Computed values

DFT (r2SCAN) gives trigonal Rh₂HfAsP (space group P3m1, No. 156) (superlattice with 3/3 periodicity) a density of states within about 0.4 eV of the Fermi level of 0.472 states/eV per atom.

LAK gives cubic FeMoV₆ (space group Pm-3, No. 200) a density of states within about 0.4 eV of the Fermi level of 0.992 states/eV per atom.

DFT (PBEsol) gives BaAuSi (space group P-6m2) a density of states within about 0.4 eV of the Fermi level of 0.690 states/eV per atom.

MS-PBEl gives tetragonal Cu₃SrSi (space group P4/nmm, No. 129) a density of states within about 0.4 eV of the Fermi level of 0.420 states/eV per atom.

LAK gives orthorhombic AgPSe (space group Pnma, No. 62) (remark: doubtful: the average over energy may be far from the value at the Fermi level itself, and can even change the other way) a density of states within about 0.4 eV of the Fermi level of 0.094 states/eV per atom.

TPSS gives orthorhombic ordered NbSe₀.₅S₀.₅ (space group Pmm2, No. 25) (superlattice with 4/4 periodicity) a density of states within about 0.4 eV of the Fermi level of 0.678 states/eV per atom.

DFT (r2SCAN) predicts that TaNbMo6 (space group P4/mmm) (2 + 2 superlattice) has a density of states within about 0.4 eV of the Fermi level of 0.503 states/eV per atom.

r2SCAN+SOC gives orthorhombic ordered Fe₃Al₀.₅Ga₀.₅ (space group Pmmn, No. 59) (superlattice with 2/2 periodicity) a density of states within about 0.4 eV of the Fermi level of 0.751 states/eV per atom, a largest spin moment on one atom of 2.515 μB and a largest orbital moment on one atom, in size of 0.072 μB.

r2SCAN+rVV10 gives NbS2 (space group R-3m) a density of states within about 0.4 eV of the Fermi level of 0.516 states/eV per atom.

DFT (r2SCAN) predicts that hexagonal GaPtMg (space group P6₃/mmc, No. 194) has a density of states within about 0.4 eV of the Fermi level of 0.294 states/eV per atom.

DFT (r2SCAN) gives orthorhombic NbTaHf₂Si₂ (space group Pma2, No. 28) (superlattice with 1/1 periodicity) a density of states within about 0.4 eV of the Fermi level of 0.500 states/eV per atom.

DFT (PBEsol) predicts that W8CoNi (space group P4/m) (1 + 1 superlattice) has a density of states within about 0.4 eV of the Fermi level of 0.951 states/eV per atom, a spin polarisation near the Fermi level of -6.32 % and a largest spin moment on one atom of 1.216 μB.

DFT (r2SCAN) gives B2 AlCo (space group Pm-3m, No. 221) (remark: doubtful: the average over energy may be far from the value at the Fermi level itself, and can even change the other way) a density of states within about 0.4 eV of the Fermi level of 0.461 states/eV per atom.

DFT (PBEsol) predicts that cubic PbSnTi₆ (space group F4₁32, No. 210) (superlattice with 2/2 periodicity) has a density of states within about 0.4 eV of the Fermi level of 1.406 states/eV per atom.

DFT (LDA) predicts that FeCoPt2Ni2 (space group P-6m2) (1 + 1 superlattice) has a density of states within about 0.4 eV of the Fermi level of 1.068 states/eV per atom, a spin polarisation near the Fermi level of -48.60 % and a largest spin moment on one atom of 2.766 μB.

r2SCAN+SOC predicts that Mg2Ag3Hg (space group P-3m1) has a density of states within about 0.4 eV of the Fermi level of 0.251 states/eV per atom.

DFT (PBEsol) predicts that monoclinic ordered NbMo₂.₅W₂.₅ (space group P2/c, No. 13) (superlattice with 2/2 periodicity) has a density of states within about 0.4 eV of the Fermi level of 0.494 states/eV per atom, a shear modulus (Hill average) of 129.6 GPa, a Young's modulus (Hill average) of 337.1 GPa, a Poisson's ratio (Hill average) of 0.300, a longitudinal speed of sound in a polycrystal of 5.718 km/s and a transverse speed of sound in a polycrystal of 3.054 km/s.

DFT (PBEsol) gives orthorhombic Pt₂NiCo (space group Pmmm, No. 47) (superlattice with 2/2 periodicity) a density of states within about 0.4 eV of the Fermi level of 1.299 states/eV per atom, a spin polarisation near the Fermi level of -41.31 % and a largest spin moment on one atom of 1.859 μB.

hybrid DFT (HSE06) gives orthorhombic CoFeRu₄Sc₆ (space group Pmma, No. 51) (superlattice with 2/2 periodicity) a density of states within about 0.4 eV of the Fermi level of 0.420 states/eV per atom, a spin polarisation near the Fermi level of -18.66 % and a largest spin moment on one atom of 2.960 μB.

DFT (LDA) predicts that Sc3Sb2Te (space group P-3m1) has a density of states within about 0.4 eV of the Fermi level of 0.446 states/eV per atom.

DFT (r2SCAN) predicts that tetragonal Zn₂Rh₂Ir₂TiTa (space group P-4m2, No. 115) (superlattice with 2/2 periodicity) (remark: doubtful: the average over energy may be far from the value at the Fermi level itself, and can even change the other way) has a density of states within about 0.4 eV of the Fermi level of 0.301 states/eV per atom.

AM05 predicts that tetragonal InHfN₂ (space group P4/mmm, No. 123) (superlattice with 3/3 periodicity) has a density of states within about 0.4 eV of the Fermi level of 0.184 states/eV per atom.

MS2 predicts that orthorhombic Ti₂ZrHfGe₈ (space group Pmm2, No. 25) (superlattice with 1/1 periodicity) has a density of states within about 0.4 eV of the Fermi level of 0.341 states/eV per atom.

HISS gives orthorhombic Cu₂LaCaGe₄ (space group Amm2, No. 38) a density of states within about 0.4 eV of the Fermi level of 0.224 states/eV per atom.